Simulation summary

| Crystal | Symmetry | Case | Theory | Density of states within about 0.2 eV of the Fermi energy [states/eV per atom] |
|---|---|---|---|---|
| Nb3Ru | Cmcm | +3% biaxial strain in the (001) plane, other dimensions held | r2SCAN+rVV10 | 0.579 |
| V2Pt3 | Immm, orthorhombic | under biaxial strain of +3% in the (100) plane | AM05 | 0.859 |